Computed values

formula, space group, theory, result
AlCo3Sc2, No. 166, DFT (r2SCAN), "Drude plasma energy ħΩ_p 2.68 eV; rms Fermi velocity ⟨v_F²⟩^(1/2) 2.66 ×10⁵ m/s; resistivity–mean free path product (ρλ) 19.2 ×10⁻¹⁶ Ω m²; ω_p,min 2.31 eV; highest plasma frequency ω_p in any direction 3.31 eV; ρλ along the most favorable axis 13.4 ×10⁻¹⁶ Ω m²"
Pd4SbTe, Cmc21, DFT (r2SCAN), density of states at the Fermi energy including spin-orbit interaction 0.36 per eV per atom
CoNi12Rh3, No. 123, r²SCAN+SOC, μ_orb of Co (spins ∥ c) 0.076 Bohr magnetons; m_orb(Co) for M ∥ a 0.079 Bohr magnetons
LaY2Mg3Pt3, Amm2, DFT (r2SCAN), average volume of lanthanum atoms by Bader partitioning 22.6 Å3; average volume of yttrium atoms by Bader partitioning 16.6 Å3; average volume of magnesium atoms by Bader partitioning 7.4 Å3; average volume of platinum atoms by Bader partitioning 39.9 Å3
KO5Rb3Sb2, No. 8, hybrid DFT (HSE06), calculated electronic band gap 4.07 eV
MgO20Ru4Sr10, No. 87, DFT (r2SCAN), EFG V_zz (Mg) -0.51 ×10²¹ V/m²; Mg-site field-gradient asymmetry parameter 0.00; absolute value of the nuclear quadrupole coupling constant of magnesium 2.47 MHz; highest-frequency Mg NQR line 0.740 MHz; EFG V_zz (Ru) 4.93 ×10²¹ V/m²; Ru-site field-gradient asymmetry parameter 0.66
CoCuHfZr, No. 38, DFT (r2SCAN), per-atom electron population of the occupied Hf(5d) states 3.2; occupied Hf 5d band center relative to the Fermi level -2.14 eV; per-atom electron population of the occupied Zr(4d) states 3.2; occupied Zr 4d band center relative to the Fermi level -2.15 eV; per-atom electron population of the occupied Co(3d) states 7.8; occupied Co 3d band center relative to the Fermi level -2.05 eV
AgF4Rb, No. 140, r²SCAN shifted to the HSE06 gap, refractive index n (λ → ∞) 1.59; optical dielectric constant 2.54; n at 589 nm 1.63; static electronic birefringence 0.124; optical birefringence at 589 nm 0.139; Abbe coefficient 26
Ag4AuPd5, No. 123, DFT (r2SCAN), ρλ figure of merit along the worst transport axis 14.2 ×10⁻¹⁶ Ω m²
AgAu5, No. 65, DFT (r2SCAN), Ag-4d N(E_F) per eV per Ag atom 0.043; Au-5d N(E_F) per eV per Au atom 0.081
Cs2F6GaLi, No. 164, r²SCAN shifted to the HSE06 gap, refractive index n (λ → ∞) 1.48; optical dielectric constant 2.18; n at 589 nm 1.48; static electronic birefringence 0.002; optical birefringence at 589 nm 0.002; Abbe coefficient 95
Ag2Fr2SSe, No. 11, r²SCAN+rVV10, "calculated smallest valence-to-conduction band separation at the same k-point 2.14 eV; calculated E_g (with SOC) 2.09 eV; calculated direct gap E_g,dir with spin-orbit coupling included 2.09 eV"
NiRh4Ti5, No. 123, DFT (r2SCAN), mean Bader effective charge Q_B of Ti 1.41 e; mean Bader effective charge Q_B of Ni -1.19 e; mean Bader effective charge Q_B of Rh -1.47 e
B8O, No. 12, r²SCAN shifted to the HSE06 gap, refractive index n (λ → ∞) 2.50; optical dielectric constant 6.27; n at 589 nm 2.59; static electronic birefringence 0.021; optical birefringence at 589 nm 0.024; Abbe coefficient 24
Au4Mg2Ni, No. 139, DFT (r2SCAN), ρλ figure of merit along the worst transport axis 20.6 ×10⁻¹⁶ Ω m²
BaH6LaNa, No. 143, r²SCAN+SOC, spin-orbit-induced spin splitting in the valence band 0.00 meV; coefficient α of the SOC-induced valence-band spin splitting 0.09 eV Å; SOC-induced conduction-band spin splitting 11 meV